Compound  Space group  Theory  Remark  Result
orthorhombic Ba3 In5  No. 63  DFT (r2SCAN)  -  elastic constant (C11) 60.1 GPa; elastic constant (C12) 21.2 GPa; elastic constant (C13) 20.4 GPa; elastic constant (C22) 58.7 GPa; elastic constant (C23) 13.1 GPa; elastic constant (C33) 60.3 GPa
trigonal K1 Mo2 O8 Pu1  No. 164  r2SCAN+U  -  electrons per atom (filled shells, K 3p) 6.0; band centre from the valence band top (filled shells, K 3p) -13.67 eV; electrons per atom (filled shells, Pu 6d) 1.1; band centre from the valence band top (filled shells, Pu 6d) -5.32 eV; electrons per atom (filled shells, Pu 5f) 5.2; band centre from the valence band top (filled shells, Pu 5f) -0.81 eV
orthorhombic In5 Mg1 Sc6  No. 71  DFT (r2SCAN)  metallic, and in good metals electrons carry most of the heat  bulk over shear modulus 2.38; longitudinal sound speed 4.50 km/s; transverse sound speed 2.33 km/s; mean sound speed 2.61 km/s; Debye temperature 276 K; minimum lattice thermal conductivity 0.64 W/(m K)
trigonal Au2 Ca1 Ge2 Sr1  No. 164  DFT (r2SCAN)  -  magnetic moment 0.16 μB per atom
C12H20CuN10O6  P-1  r2SCAN+rVV10  -  site moments (Cu) 0.67 μB
tetragonal Co1 Ni1 O6 Sr2  No. 139  r2SCAN+U  -  site moments (Ni) 1.11 μB; site moments (Co) 2.35 μB
YHf2F11  Ibam  DFT (r2SCAN)  -  electrons per atom (filled shells, Y 4d) 0.9; band centre from the valence band top (filled shells, Y 4d) -2.41 eV; electrons per atom (filled shells, Hf 5d) 1.4; band centre from the valence band top (filled shells, Hf 5d) -2.92 eV; electrons per atom (filled shells, F 2p) 5.6; band centre from the valence band top (filled shells, F 2p) -1.61 eV
rhombohedral Co2 Cu1 Y1  No. 160  DFT (r2SCAN)  -  interband ε2 (0.5 eV) 45; interband ε2 (0.75 eV) 35; interband ε2 (1 eV) 34; interband ε2 (1.25 eV) 28; interband ε2 (1.5 eV) 27; interband ε2 (2 eV) 19
ThCu4Si3  P4/mmm  DFT (r2SCAN)  -  nearest neighbours (Si–Si) 2.39 Å; nearest neighbours (Cu–Si) 2.40 Å; nearest neighbours (Th–Si) 3.11 Å
hexagonal F8 Nb1 Rb3  No. 186  DFT (r2SCAN)  -  nearest neighbours (Nb–F) 1.95 Å; nearest neighbours (Rb–F) 2.79 Å
tetragonal Ce2 P1 S1  No. 141  DFT (r2SCAN)  -  absorption of a small sphere in water (400 to 700 nm) 14 μm²/μm³; absorption of a small sphere in water (700 to 1350 nm) 18 μm²/μm³
orthorhombic Fe1 Mn3  No. 25  DFT (r2SCAN)  -  plasma frequency 2.81 eV; rms Fermi velocity 2.58 ×10⁵ m/s; resistivity times mean free path 17.8 ×10⁻¹⁶ Ω m²; lowest plasma frequency 1.61 eV; highest plasma frequency 3.37 eV; resistivity times mean free path along best axis 13.0 ×10⁻¹⁶ Ω m²
rhombohedral Bi1 Ca3 O6  No. 148  DFT (r2SCAN)  -  elastic constant (C15) -9.7 GPa
Y3WAl3Ge2  P-62m  DFT (r2SCAN)  -  states at Fermi level with spin-orbit coupling 0.32 per eV per atom
rhombohedral As2 Ba1 O8 Zn2  No. 148  DFT (r2SCAN)  -  electron density of states mass 0.39 m_e; effective density of conduction states at 300 K 6.2e+18 per cm³; distance to the next conduction band 2.10 eV; hole mass 2.7 m_e; hole density of states mass 7.2 m_e; effective density of valence states at 300 K 4.9e+20 per cm³
monoclinic Li1 Rb1 S2 Sn1  No. 12  r2SCAN+rVV10  -  electrons per atom (filled shells, Rb 4p) 6.0; band centre from the valence band top (filled shells, Rb 4p) -10.94 eV; electrons per atom (filled shells, Sn 5s) 1.7; band centre from the valence band top (filled shells, Sn 5s) -5.60 eV; electrons per atom (filled shells, Sn 5p) 2.0; electrons per atom (filled shells, S 3p) 5.0
orthorhombic Hf2 N4 Zr1  No. 63  DFT (r2SCAN)  -  elastic constant (C11) 602 GPa; elastic constant (C12) 104 GPa; elastic constant (C13) 108 GPa; elastic constant (C22) 491 GPa; elastic constant (C23) 169 GPa; elastic constant (C33) 377 GPa
SrYb(CN2)Br2  Cm  hybrid DFT (HSE06)  -  computed least direct gap 2.97 eV; computed band gap with spin-orbit coupling 2.30 eV; computed least direct gap with spin-orbit coupling 2.35 eV
MgMnF5  P-1  r2SCAN+U  -  electron mass (at 10° from [110]) 1.5 m_e; electron mass (at 13° from [1−10]) 4.7 m_e
orthorhombic Mg1 Pt5 Sc6  No. 71  DFT (r2SCAN)  -  resistivity times mean free path along worst axis 21.7 ×10⁻¹⁶ Ω m²
K2FeGeTe4  I-42m  r2SCAN+rVV10  -  electron effective mass 0.39 electron masses
Rb2UBr5F  Cm  r2SCAN+U  -  computed least direct gap 1.95 eV; computed band gap with spin-orbit coupling 1.59 eV
monoclinic Fe2 Pd3 Pt2  No. 12  DFT (r2SCAN)  -  states at Fermi level with spin-orbit coupling 0.59 per eV per atom
trigonal Cs2 Nd1 Tb1 Te4  No. 164  r2SCAN+rVV10 shifted to the HSE06 gap  4f levels left out  computed onset above band gap 0.74 eV; onset of direct absorption at 10 per μm 2.77 eV; direct absorption at 589 nm 0.00 per μm; efficiency of an ideal solar cell 0.5 μm thick by direct absorption 6.7 %